Computed values

We ran PBEsol on r2SCAN+rVV10 geometries on a free-standing (111) film of 6 cation layers cut from monoclinic (P21/c) ZrO2 (bare, doped with 1 Al for Zr and 1 interstitial H per 49 Å² cell, dopants in the second cation layer) (remark: not checked against measurements) and found that its solution energy (taking up corundum and H2O and giving off monoclinic ZrO2) is 0.709 eV per Al and its change on doping in the vacuum-level step (face near the dopants minus far face) is 0.21 eV. When an isolated slab with 6 metal-atom layers built from bulk P42/nmc HfO2 in the (101) orientation (indexed on a 3.6 × 3.6 × 5.2 Å cell, with 2 H2O taken up on each face, doped with 1 Al for Hf and 1 interstitial H per 45 Å² cell, dopants in the middle layers) is calculated with r2SCAN+rVV10 (remark: not checked against measurements; the doped film is only metastable), the solution energy (taking up corundum and H2O and giving off monoclinic HfO2) is 0.844 eV per Al.